compound, space group, method, result
C4H14ClErO9, "C2/c, monoclinic", r²SCAN+rVV10, field gradient Vzz (Cl) 2.21 ×10²¹ V/m²; field gradient's asymmetry (Cl) 0.27; quadrupole coupling size (Cl) 4.37 MHz; highest NQR line (Cl) 2.21 MHz
VO(AsO4), P21/c, DFT-r2SCAN, "electrons per atom (filled shells, V 3d) 2.9; band centre from the valence band top (filled shells, V 3d) -3.23 eV; electrons per atom (filled shells, As 4s) 0.5; band centre from the valence band top (filled shells, As 4s) -8.40 eV; electrons per atom (filled shells, As 4p) 1.1; band centre from the valence band top (filled shells, As 4p) -4.70 eV"
VMnGe, P-62m, DFT-r2SCAN, largest spin moment within a sphere 3.29 μB
Cs2Mn3Se4, Ibam, r²SCAN+rVV10 shifted to the HSE06 gap, onset of direct absorption at 1 per μm 3.45 eV; computed onset above band gap 0.16 eV; onset of direct absorption at 10 per μm 3.89 eV; direct absorption at 589 nm 0.00 per μm; efficiency of an ideal solar cell 0.5 μm thick by direct absorption 1.5 %
GaSn2, "C2/m, monoclinic", DFT-r2SCAN, absorption of a small sphere in water (400 to 700 nm) 4.9 μm²/μm³; absorption of a small sphere in water (700 to 1350 nm) 1.5 μm²/μm³
Ce4GaSbS9, "Aea2, orthorhombic", DFT-r2SCAN, magnetisation 0.13 T
Ta2RhSe6, C2/m, r²SCAN+rVV10, "electrons per atom (filled shells, Rh 4d) 8.0; band centre from the Fermi level (filled shells, Rh 4d) -3.86 eV; electrons per atom (filled shells, Ta 5d) 3.7; electrons per atom (filled shells, Se 4p) 4.3; band centre from the Fermi level (filled shells, Se 4p) -3.97 eV"
RbTlTeSe4, "Cm, monoclinic", r²SCAN+rVV10, "electrons per atom (filled shells, Rb 4p) 6.0; band centre from the valence band top (filled shells, Rb 4p) -10.73 eV; electrons per atom (filled shells, Tl 6s) 1.9; band centre from the valence band top (filled shells, Tl 6s) -4.74 eV; electrons per atom (filled shells, Tl 6p) 1.0; electrons per atom (filled shells, Te 5s) 1.9"